With r2SCAN+rVV10, we obtain for the reaction Si-C + HBr → Si-Br + H-C of one molecule with one Si-C bond in organosilicate glass (SiCOH) with 25% of its bridges as Si-CH$_2$-Si (Si$_{32}$C$_{16}$O$_{48}$H$_{32}$ model) (in the reacted structure, from one site chosen for its low-lying saddle point, scissile bond 1.87 Å, target Si with a first shell of 2 O and 2 C, leaving C with 2 H and 2 Si at 108°, 108° and 120° to the scissile bond) (remark: the glass is a bond-switching model) a distance between the attacked Si and the leaving C of 3.42 Å, a distance between the attacked Si and the Br of the molecule of 2.29 Å, a distance between the Br of the molecule and the transferred H of 2.72 Å and an interatomic distance between the departing C and the migrating H of 1.08 Å.